Task: estimate the HISS result for Fe3Al [Fm-3m] (-2.4% uniaxial strain along [111]) (remark: doubtful: the cells may be in different spin or electronic states, so their differences needn't come from the stated change).
Answer: V/N 13 Å^3/atom

Task: estimate the GGA-PBEsol result for rhombohedral Mo5Nb2 [R-3m].
Answer: V/N 16 Å^3/atom

Q: What does r²SCAN give for orthorhombic V2Ta4Ge5 [Ibam]?
A: The V/N is 15 Å^3/atom.

Task: estimate the r²SCAN+D3(BJ)-ATM result for triclinic C4H20Cl6Ir2O6 [P-1] (biaxially strained by +1.6% in the (001) plane).
Answer: V/N 11 Å^3/atom